Computed values

We ran PBEsol+DMFT on Ti₂SbP (P6₃/mmc, #194) and found that its largest screened d-shell local moment in the paramagnetic phase is 0.087 μB, its largest instantaneous d-shell magnetic moment is 1.629 μB and its quasiparticle mass renormalisation is 1.169. We ran DFT-r2SCAN on KYSe2 (C2/m) and found that its frequency of the highest optical mode at Γ in the computed cell is 221.1 cm⁻¹.